First-principles data

A vacancy of Si next to interstitial H in 4H-SiC [P63mc] (4H polytype, charge -2, spin 1/2, on the quasi-cubic site of Si, about C1 symmetry, nucleus: C with 3 Si at 1.78 to 1.79 Å, 3.39 Å from the atom with the most spin) was studied in DD-PBE0 on HSE06 geometries, where its A<sub>iso</sub>(¹³C) equals 15.8 MHz, its dipolar part of the ¹³C hyperfine interaction, (A∥ − A<sub>iso</sub>)/2 equals 6.87 MHz and its Voronoi atomic spin population ρ equals 0.071 electrons.